1. bare zinc-blende ZnS(110), recoil ejection of S from the surface, kick along the outward normal to the S atom, which has 3 S-Zn bonds to the surface and lies 0.01 Å below the highest atom, 1.22 nm² cell at 0 K, one trajectory after a recoil of 7.819 eV: r2SCAN molecular dynamics perpendicular kinetic energy E⊥ of S at 105.14 fs 0.40 eV
2. an isolated pair of neutral Co and Bi atoms, lowest electronic state found, head-on collision, by centre-of-mass energy: scalar-relativistic Hartree-Fock (remark: not checked against measurements) distance of closest approach at 1000 eV 0.668 Å, distance of closest approach at 3000 eV 0.4891 Å
3. NH2⁻ + AlF fragmentation channel in DEA to gaseous AlF(NH2): ωB97M-V//ωB97X-D3(BJ) (remark: not checked against measurements) 0 K thermochemical limit for the reaction 1.48 eV
4. wurtzite AlN containing 16.7 at.% lanthanum relative to total cations, stress-free, one quasi-random Al40La8N48 cell, lowest unconstrained path found for polarization reversal in 48 formula units: DFT-PBEsol (remark: not checked against measurements) energy barrier for polarization reversal 44.5 meV per formula unit
5. Sc_Ga–Sc_Ga complex at the 180° (21-30) DW in wurtzite-phase GaN, an IDB* with a kink every 2½ cells, whose step moves those kinks, charge 0, defect at (0.333, 0.667, 0) and (-0.333, 0.333, -0.5) of the non-polar parent's cell, one defect per 87 Å² of wall: LDA on r2SCAN+rVV10 geometries (remark: not checked against measurements) overall activation energy for the domain wall to cross the defect, easier direction 1.440 eV, highest overall energy barrier for domain-wall motion past the defect in the harder direction 1.442 eV, domain-wall motion barrier without the defect, for the same wall area 1.146 eV
6. a-HfO2 (6.7 OH/nm²), reaction O-H* + HfCl4 → O-HfCl3* + HCl at a full inhibitor layer of trimethoxy(propyl)silane (bound by Si(nPr)(OMe)3 + H* → SiC5H13O2* + CH4O; 2.5 per nm²), 1.19 nm² cell: ωB97M-V//r2SCAN+rVV10 (remark: not checked against measurements; from a constrained structure, not a true saddle; one patch of a glass that a learned potential made; the true top may be higher) transition-state energy relative to the separated reactants 0.33 eV, ΔE‡ (from the adsorbed state) 1.64 eV, ΔE‡ shift of the TS level by the inhibitor (inhibited − uninhibited, best site on each) 1.94 eV
7. amorphous In-Ga-O with In:Ga = 1:1, Ga atom (bonded to 5 O at 1.82 to 2.15 Å), defect-free, quenched sample 1: r2SCAN with semicore states (remark: such values missed their lab check; a learned potential made the glass) ⁷¹Ga quadrupole coupling C_Q (eQV_zz/h) -21.1 MHz
8. 4H-SiC (space group P63mc), interstitial N, net spin 1 μB at charge 0 and 0 μB at charge -1, in a metastable form at charge 0: DFT-HSE06 (remark: the carrier changes its orbital on the way; such barriers missed their lab check, and real ones can be far lower) activation barrier for capture of an electron at charge 0, Marcus model 0.00 eV, classical hole capture barrier at charge -1 from the configuration coordinate diagram 0.60 eV, activation barrier for capture of a hole at charge -1, Marcus model 0.06 eV
9. amorphous InGaZnO_x (In/Ga/Zn molar ratio 2/1/3), Ga atom (neighbours O at 1.83, 1.84, 1.86 and 1.87 Å; nearest metal Zn at 2.84 Å), defect-free, quenched sample 2: HSE06 ΔSCF on r2SCAN geometries (remark: not checked against measurements; a learned potential made the glass) Ga 2p binding energy relative to the average for gallium in the defect-free film 0.18 eV
10. fluorosilicate glass (SiOF) with 7% F (modelled as Si36F8O68), one H2 molecule, at one cell's bottleneck, in a ring of 8 Si and 8 O atoms, centred 1.83 Å from the nearest atom of the undisturbed glass, closest contact H to F 2.09 Å: rev-vdW-DF2 on r2SCAN+rVV10 geometries (remark: not checked against measurements; the glass is a bond-switching model) bottleneck energy of the easiest permeation path through the glass, relative to the permeant in vacuum 0.40 eV, bottleneck energy of the easiest diffusion path through the glass, relative to the most stable site 0.53 eV
11. gas-phase ion-pair formation e⁻ + Mo(PMe3) → Mo⁻ + PMe3⁺ + e⁻: r2SCAN-D4//ωB97X-D3(BJ) (remark: not checked against measurements; a ground state's spin is unsure) 0 K thermochemical limit for the reaction 7.64 eV
12. amorphous SiOCN with 11 at.% H (Si40O40N18C10H14 model), one NH3 molecule, at one cell's lowest site, centred 2.25 Å from the nearest atom of the undisturbed glass, closest contact H to O 2.10 Å, at rest: r2SCAN+rVV10 (remark: the glass is a bond-switching model) highest harmonic frequency of the guest (host atoms fixed) 3540 1/cm, 2nd largest harmonic wavenumber of the guest species with the host immobilized 3510 1/cm, 3rd largest harmonic wavenumber of the guest species with the host immobilized 3410 1/cm, 4th highest harmonic normal-mode frequency of the gas species with the glass network fixed 1660 1/cm, 5th highest harmonic normal-mode frequency of the gas species with the glass network fixed 1640 1/cm, 6th highest harmonic normal-mode frequency of the gas species with the glass network fixed 1140 1/cm
13. interstitial hydrogen in amorphous In2O3, charge -1, as a hydroxyl whose O is bonded to In at 2.22 Å, In at 2.24 Å, In at 2.46 Å, with the next O 1.67 Å from H: DFT-r2SCAN (remark: a learned potential made the glass; this method's wavenumbers just missed their lab check) O-H stretching vibration wavenumber without anharmonic correction 2968 1/cm, O–H bond length 1.004 Å, H Bader charge 0.61 e
14. CHCCHCHCHCHO* → CHCCHCCHCHO* + H* on Ru(0001): harmonic transition-state theory on optB88-vdW//rev-vdW-DF2 (remark: the same calculation in rev-vdW-DF2 missed its lab check on barriers) lg(k_fwd/s⁻¹) at 200 °C 9.9, lg(k_fwd/s⁻¹) at 300 °C 10.5, lg(k_fwd/s⁻¹) at 400 °C 10.9, log10(k_rev/s⁻¹) at 300 °C, per site at unit coverages 7.3
15. CH3CHCH3 on Si-terminated tetragonal WSi2(112): rev-vdW-DF2 (remark: this method missed its lab check) E_form using CH4 gas and H2 gas as references 0.71 eV
16. wurtzite-type AlN with zinc substituted on 16.7% and hafnium on 16.7% of the cation sites, (0001) film at -2% biaxial strain, one quasi-random Al32Zn8Hf8N48 cell, single domain: r2SCAN+rVV10 (remark: not checked against measurements) piezoelectric tensor component e33 1.62 C/m², piezoelectric tensor component e31 -0.74 C/m², piezoelectric tensor component e15 -0.46 C/m², effective thin-film piezoelectric coefficient e31,f -1.40 C/m²
17. Rh 6-atom cluster supported on TiN(111) with a complete O layer occupying the next layer of N sites, lowest flat-lying form: r2SCAN+rVV10 (remark: its magnetic state differs between methods; an idealized termination) shortest Rh-Rh bond length in the cluster 2.38 Å, shortest adsorbate–O(surface) distance 2.04 Å, cluster charge by Bader (QTAIM) partitioning 1.53 e, net spin magnetisation of the cluster by Hirshfeld partitioning 7.5 Bohr magnetons, cluster/support interaction energy with the isolated cluster kept at its adsorbed geometry (positive for attraction) 4.67 eV
18. amorphous In-Zn-O with In:Zn = 1:1, In atom (neighbours O at 2.07, 2.09, 2.10 and 2.23 Å; H at 1.95 Å; nearest metal In at 3.11 Å; 1.95 Å from the defect) at interstitial H (charge -1; as H on metal; nearest metals In at 2.0 Å, In at 2.0 Å, Zn at 2.8 Å, In at 2.9 Å and In at 3.8 Å): r2SCAN ΔSCF (remark: not checked against measurements; a learned potential made the glass; usually not the lowest form at this charge; without the cell's charged background, about 0.2 eV higher per unit of positive charge) In 3d binding energy relative to the average for indium in the defect-free film -0.06 eV
19. threefold-coordinated Si atom (Si_3≡Si•) near the interface of HfO2/SiO2 on Si(001), 0.6 Å into the Si from interface 4, the lower (001) face of Si against SiO2, total charge 0, reaction: Si• + HF → Si-F + H: r2SCAN + transition-state theory with a kT/h prefactor (remark: one path at one site in one model; the released atom ends up bonded, not free; the reactants have a lower arrangement; not checked against measurements) order of magnitude, log10(k/s⁻¹), of the forward rate with zero-point vibrational energy correction at 125 °C -1.5, order of magnitude, log10(k/s⁻¹), of the forward rate with zero-point vibrational energy correction at 400 °C 4.6
20. otherwise H-saturated Si(001)(2×1), reaction SiH2CH3* + H* → SiH2* + CH4(g) (elimination from an adsorbed fragment; the group's CH3 leaves with the other site's H) at neighbouring atoms of two dimers in one row (Si-SiH2CH3 and Si-H), 2.36 nm² cell: ωB97M-V//r2SCAN+rVV10 (remark: not checked against measurements; the path's product lies well above the lowest) Eb,rev referenced to the adsorbed products 0.49 eV
21. metathesis reaction TaCl5 + SiH2Cl2 → TaHCl4 + SiHCl3 in the gas phase: r2SCAN-D4//ωB97X-D3(BJ) (remark: not checked against measurements) activation enthalpy at 298 K relative to the separated reactants on the singlet surface 64.7 kJ/mol
22. wet-chemical Si-Si bond oxidation by aqueous peracetic acid in a SiH2(OH)-Si(OH)3 cluster representing silicon, 3 further explicit waters, etchant at 1 mol/L, multistep oxidation: r2SCAN-D4/SMD//B3LYP-D4 (remark: this method missed its lab check) ΔG(separated reactants → reactant complex) at 25 °C 2.4 kJ/mol, first transition-state free energy referenced to the reactants at infinite separation (silicon–oxygen bond formation, 25 °C) 61.5 kJ/mol, intermediate Gibbs free energy w.r.t. reactants at infinite separation (unbroken bond, 25 °C) 42.3 kJ/mol, G_rel of TS2 (Si–O formation, Si–Si and O–O scission, 25 °C, zero at isolated reactants) 35.4 kJ/mol, free energy of the product complex with respect to the isolated reactants at 25 °C -572.8 kJ/mol
23. cleavage of the MoCl3–Br bond in gas-phase MoCl3Br: B2GP-PLYP-D3(BJ)//ωB97X-D3(BJ) (remark: not checked against measurements) bond strength (BDE, 0 K) 2.96 eV
24. 6-atom W cluster on bare WC(0001), ending in W, unreacted with the surface: DFT-PBEsol (remark: the same calculation in r2SCAN+rVV10 missed its lab check; a larger cell may hold a lower, longer shape) energy of the heaped or upright form less the flat-lying form 1.10 eV
25. clean W(110), reaction Mo(NMe2)4 → C8H23MoN4* + H* (by C-H scission; Mo(NMe2)4 = tetrakis(dimethylamido)molybdenum) at a full inhibitor layer of bis(dimethylamino)dimethylsilane (bound by SiMe2(NMe2)2 → SiC4H12N* + C2H6N*; 1.3 per nm²), 1.48 nm² cell, gas at 10 Pa: transition-state theory on optB88-vdW//r2SCAN+rVV10 (remark: not checked against measurements; assumes that the H is carried off; with estimated vibrations) log10 of the net rate per site in s⁻¹ at 150 °C, ignoring competing reactions -17.2, log10 of the net rate per site in s⁻¹ at 250 °C, ignoring competing reactions -15.1, log10 of the net rate per site in s⁻¹ at 350 °C, ignoring competing reactions -13.7
26. reaction SiI* + H* → HI* + Si* on Si-terminated tetragonal MoSi2(112) precovered with 7.3 Si per nm², 1.24 nm² cell: harmonic transition-state theory on optB88-vdW//rev-vdW-DF2 (remark: the same calculation in rev-vdW-DF2 missed its lab check on clean surfaces' barriers; the surface itself rearranges; the layer rearranges into a lower form than its reference; an adsorbed state may be short-lived; the search may have missed a lower arrangement of the layer; only an estimate, as no saddle converged) common logarithm of the rate constant of the forward reaction in s⁻¹ per site, at 200 °C and unit coverages -14.7, common logarithm of the rate constant of the forward reaction in s⁻¹ per site, at 300 °C and unit coverages -10.1, common logarithm of the rate constant of the forward reaction in s⁻¹ per site, at 400 °C and unit coverages -6.8
27. reaction Ir(cod)Cp(g) + 7/6 HCHO(g) → Ir(s) + 17/6 CpH(g) + 7/6 H2O(g), cod: 1,5-cyclooctadiene: ωB97M(2) with measured sublimation enthalpies (remark: the same calculation in ωB97M-V missed its lab check) ΔrH(298 K) 1.00 eV
28. quartz (SiO2) (space group P3221), C_O–H_i complex, charge 0, C1 symmetry, local vibrational mode: the 2nd highest of 2, a bend or wag of H across its bond to C, in a phonon gap: DFT-r2SCAN (remark: its lab check passed, but had no case like this) ¹²C→¹³C isotope shift of the harmonic frequency for the defect's C atom -8.2 1/cm
29. GaN (gallium nitride), Ag_i defect, net spin 1 μB at charge +2 and 0 μB at charge +1: DFT-r2SCAN (remark: one charge would lose its carrier to a band; such barriers missed their lab check, and real ones can be far lower) classical hole capture barrier at charge +1 from the configuration coordinate diagram 0.18 eV
30. substrate-free ZrO2 film 12 cation layers thick, cut parallel to the (011) plane of the monoclinic P21/c crystal, bare: LDA on r2SCAN+rVV10 geometries (remark: not checked against measurements) surface energy per unit area (mean of both faces) 1.69 J m⁻², ΔE_tot w.r.t. the bulk P21/c phase 333.6 meV per cation, absolute vacuum-level difference between the two surfaces 0.00 eV
31. gaseous Ga(O2CH)3, name: tris(formato)gallium: ωB97M-V without VV10//ωB97X-D3(BJ) (remark: not checked against measurements) mean static electronic polarisability 10.9 Å3
32. interstitial C inside the layer in free-standing monolayer 2H-WS2: dielectric-dependent range-separated hybrid r2SCAN (remark: a further charge may be stable) largest stable q (signed) 2 e, most negative thermodynamically stable charge 0.00 e